First-principles data

formula, symmetry, system, functional, remark, result
Cs2KTiF6, Fm-3m, -0.75% biaxial strain in the (111) plane, MS-PBEl, -, electron spin polarization in an energy window around E_F 100 %; largest atomic spin magnetic moment 0.920 μ_B
C₆Mn₂₃, "Fm-3m, no. 225", pressure: 1.5 GPa, BEEF-vdW, "doubtful: the cells may be in different spin or electronic states, so their differences needn't come from the stated change", electron spin polarization in an energy window around E_F 9.10 %; largest atomic spin magnetic moment 2.230 μ_B
CoHf₅Os₄, "P4/mmm, no. 123", "(001) biaxial strain, ε = -3%", r²SCAN, doubtful, electron spin polarization in an energy window around E_F 35.91 %
CeNi₃PdPt, "Imma, no. 74", -, PBEsol, -, electron spin polarization in an energy window around E_F -11.03 %; largest atomic spin magnetic moment 0.145 μ_B
Ba₂RuS₆Sr, "I4/m, no. 87", -, r²SCAN, -, electron spin polarization in an energy window around E_F -9.00 %; largest atomic spin magnetic moment 0.108 μ_B
AgCrF₅, "Immm, no. 71", FM ordering, LDA, -, electron spin polarization in an energy window around E_F 90.35 %; largest atomic spin magnetic moment 1.899 μ_B
Ni₇Ta, "Fm-3m, no. 225", "under uniaxial strain of +3% in the [110] direction, other dimensions fixed", r2SCAN-L, doubtful, electron spin polarization in an energy window around E_F -58.44 %; largest atomic spin magnetic moment 0.857 μ_B
IrMn₃, "I4/mmm, no. 139", -, PBEsol, -, electron spin polarization in an energy window around E_F 7.48 %
Cu₂In₃O₆Ti, "C2/m, no. 12", -, PBEsol, doubtful, electron spin polarization in an energy window around E_F 8.88 %
Co₆NbTi₅, "Cmmm, no. 65", pressure: 4 GPa, r²SCAN, -, electron spin polarization in an energy window around E_F 66.62 %; largest atomic spin magnetic moment 1.416 μ_B
Pt₃Ti₂W, "P3m1, no. 156", pressure: 12 GPa, r²SCAN, -, electron spin polarization in an energy window around E_F 14.15 %; largest atomic spin magnetic moment 0.634 μ_B
Fe6Al2O, Fm-3m, spins parallel, PBEsol, doubtful, electron spin polarization in an energy window around E_F -32.05 %